Simulation summary

Q: What does DFT (r2SCAN) give for RuNb<sub>2</sub>Hf<sub>2</sub> in I4/mmm?
A: The plasma frequency is 4.81 eV, the Fermi velocity v<sub>F</sub> (rms) is 4.07 ×10⁵ m/s, the electrical resistivity times electron MFP is 9.32 ×10⁻¹⁶ Ω m², the plasma frequency along the direction where it is lowest is 2.58 eV, the ħω_p (max) is 5.60 eV and the ρλ along the most favorable axis is 7.03 ×10⁻¹⁶ Ω m².